According to PBEsol+DMFT, TlFeSe$_2$ (C2/m) (-2% uniaxial strain parallel to [010]) (remark: not the ground state) has a largest lasting moment of a d shell in the paramagnet of 0.973 μB, a largest instantaneous moment of a d shell of 2.055 μB and a mass enhancement of the quasiparticles of 1.989.

At the PBEsol+DMFT level, MoWN4 (P-6m2) shows a largest lasting moment of a d shell in the paramagnet of 0.000 μB and a largest instantaneous moment of a d shell of 1.658 μB.

According to PBEsol+DMFT, TiNBr (R-3m) (+1.5% biaxial strain in the (0001) plane) has a largest lasting moment of a d shell in the paramagnet of 0.045 μB and a largest instantaneous moment of a d shell of 1.312 μB.

At the PBEsol+DMFT level, HfTiGe (P4/nmm) (+3% (110) biaxial strain, out-of-plane dimension fixed) shows a largest lasting moment of a d shell in the paramagnet of 0.298 μB, a largest instantaneous moment of a d shell of 1.662 μB and a mass enhancement of the quasiparticles of 1.240.

According to PBEsol+DMFT, SrBiFeNbO$_6$ (R3) has a largest lasting moment of a d shell in the paramagnet of 3.828 μB and a largest instantaneous moment of a d shell of 3.854 μB.

According to PBEsol+DMFT, CoPt$_3$Ni$_4$ (Imm2) ((100) plane strained biaxially by -1%) has a largest lasting moment of a d shell in the paramagnet of 1.418 μB, a largest instantaneous moment of a d shell of 1.827 μB and a mass enhancement of the quasiparticles of 2.364.

According to PBEsol+DMFT, NiBi$_2$O$_6$ (Pnnm) has a largest lasting moment of a d shell in the paramagnet of 0.265 μB, a largest instantaneous moment of a d shell of 1.253 μB and a mass enhancement of the quasiparticles of 1.263.

At the PBEsol+DMFT level, LiNbO2 (P63/mmc) (-1.5% uniaxial strain along [1-100]) shows a largest lasting moment of a d shell in the paramagnet of 0.036 μB and a largest instantaneous moment of a d shell of 1.510 μB.

According to PBEsol+DMFT, Mg$_3$Y$_4$Fe$_2$ (P2/m) has a largest lasting moment of a d shell in the paramagnet of 1.207 μB, a largest instantaneous moment of a d shell of 2.061 μB and a mass enhancement of the quasiparticles of 2.021.

According to PBEsol+DMFT, CdRuGa (Cmcm) (in the MgRuGa lattice) has a largest lasting moment of a d shell in the paramagnet of 0.091 μB, a largest instantaneous moment of a d shell of 1.401 μB and a mass enhancement of the quasiparticles of 1.142.

According to PBEsol+DMFT, Fe$_2$InN (P6$_3$/mmc) has a largest lasting moment of a d shell in the paramagnet of 0.633 μB, a largest instantaneous moment of a d shell of 1.913 μB and a mass enhancement of the quasiparticles of 1.898.

According to PBEsol+DMFT, C$_{12}$H$_{10}$CuN$_{12}$ (P$\bar{1}$) ((001) plane strained biaxially by -1.5%) has a largest lasting moment of a d shell in the paramagnet of 0.710 μB and a largest instantaneous moment of a d shell of 0.871 μB.

At the PBEsol+DMFT level, LiNbS2 (P-6m2) shows a largest lasting moment of a d shell in the paramagnet of 0.000 μB and a largest instantaneous moment of a d shell of 1.655 μB.

According to PBEsol+DMFT, Ti5ZnGa2 (I4/mmm) has a largest lasting moment of a d shell in the paramagnet of 0.251 μB, a largest instantaneous moment of a d shell of 1.702 μB and a mass enhancement of the quasiparticles of 1.253.

At the PBEsol+DMFT level, YFeB (P4/nmm) shows a largest lasting moment of a d shell in the paramagnet of 0.442 μB, a largest instantaneous moment of a d shell of 1.760 μB and a mass enhancement of the quasiparticles of 1.336.

At the PBEsol+DMFT level, Mn$_2$CoSi$_3$ (Cmmm) (remark: not the ground state) shows a largest lasting moment of a d shell in the paramagnet of 1.236 μB, a largest instantaneous moment of a d shell of 2.181 μB and a mass enhancement of the quasiparticles of 2.517.

According to PBEsol+DMFT, ZrPdAuIn (F$\bar{4}$3m) ((111) plane strained biaxially by +2%) has a largest lasting moment of a d shell in the paramagnet of 0.012 μB, a largest instantaneous moment of a d shell of 0.714 μB and a mass enhancement of the quasiparticles of 1.006.

At the PBEsol+DMFT level, Pb$_2$SnNb$_3$O$_9$ (Cmmm) (sheared by +3.38% between the [100] and [001] axes) shows a largest lasting moment of a d shell in the paramagnet of 0.190 μB, a largest instantaneous moment of a d shell of 1.489 μB and a mass enhancement of the quasiparticles of 1.185.

At the PBEsol+DMFT level, ZrTi2N3 (I4/mmm) (-0.75% uniaxial strain along [110]) shows a largest lasting moment of a d shell in the paramagnet of 0.091 μB, a largest instantaneous moment of a d shell of 1.441 μB and a mass enhancement of the quasiparticles of 1.180.

At the PBEsol+DMFT level, RbMnSb (P4/nmm) shows a largest lasting moment of a d shell in the paramagnet of 4.707 μB and a largest instantaneous moment of a d shell of 4.739 μB.

According to PBEsol+DMFT, Li$_2$PdS$_2$ (Cmc2$_1$) has a largest lasting moment of a d shell in the paramagnet of 0.020 μB and a largest instantaneous moment of a d shell of 0.789 μB.

At the PBEsol+DMFT level, NiAu$_6$Al (P4/mmm) shows a largest lasting moment of a d shell in the paramagnet of 0.406 μB, a largest instantaneous moment of a d shell of 0.993 μB and a mass enhancement of the quasiparticles of 1.684.

According to PBEsol+DMFT, Co$_3$Ni (P6$_3$/mmc) (-1.6% uniaxial strain parallel to [1$\bar{1}$00]) has a largest lasting moment of a d shell in the paramagnet of 0.851 μB, a largest instantaneous moment of a d shell of 1.622 μB and a mass enhancement of the quasiparticles of 2.299.

At the PBEsol+DMFT level, Zn4MnSe4Te (I-4) shows a largest lasting moment of a d shell in the paramagnet of 4.828 μB and a largest instantaneous moment of a d shell of 4.846 μB.